Simulation summary

Crystal & Symmetry & System & Functional & Remark & Result \\
\hline
Y3AlO & Pm-3m & - & r2SCAN & - & lattice parameter along the a axis 4.720 Å \\
Fe2Pd6Cu & Fmmm, No. 69 & (100) slab, 7.8 Å slab & r2SCAN & - & electronic density of states near the Fermi level (within about 0.2 eV) 0.580 states/eV per atom; spin polarisation of the electronic states near the Fermi level -40.82 %; largest local spin magnetic moment μ_spin 3.512 μB \\
In3Bi2SbS6 & Cm, No. 8 & - & vdW-DF2 & - & ΔH_f -0.51 eV per atom \\
Sc3CoZn2 & P4/mmm, No. 123 & V_{Sc} (q = 0) defect (next to 4 Co, 6 Sc and 4 Zn), periodic cell with 24 atoms & BEEF-vdW & - & electronic density of states near the Fermi level (within about 0.4 eV) 0.815 states/eV per atom; spin polarisation of the electronic states near the Fermi level -0.71 %; largest local spin magnetic moment μ_spin 0.681 μB \\
K2Pb2Ge2O7 & P-3, No. 147 & (10-10) slab, 10.0 Å slab & HSE06 & - & mean nearest-neighbor separation 1.951 Å; separation of the film's two opposite outermost atomic planes 8.196 Å; shortest interatomic distance 1.686 Å \\
Hf5Te8 & C2/m, No. 12 & - & vdW-DF2 & - & computed band-gap energy 0.00 eV \\
Na4LiI5 & Immm, No. 71 & (100) slab, 8.9 Å slab & HSE12 & - & electron affinity χ 2.00 eV \\
Ag5Sn & - & (010)-oriented slab, approx. thickness: 9 Å, orientation: {110} (parent cubic basis), substitution: In for outermost Ag & PBEsol & doubtful & electronic density of states near the Fermi level (within about 0.2 eV) 0.316 states/eV per atom \\
BaMgS2 & - & (001) film, about 9 Å thick (on the ordered crystal's own axes) & TASK & - & ionization energy 4.49 eV \\
CdZn3S4 & R3m, No. 160 & (11-20) slab, 5.8 Å slab & HSE06 & - & electron affinity χ 3.36 eV \\
Ca3Cu7Zn2 & C2/m, No. 12 & V_{Cu} (q = 0) defect (7-fold site), periodic cell with 36 atoms & LDA & - & electronic density of states near the Fermi level (within about 0.4 eV) 0.463 states/eV per atom \\
TaRhCuGa & F-43m & (110) surface, 6.5 Å film & optB88-vdW & doubtful: it includes the strain energy of another functional's geometry & γ_surf 1.82 J/m2 \\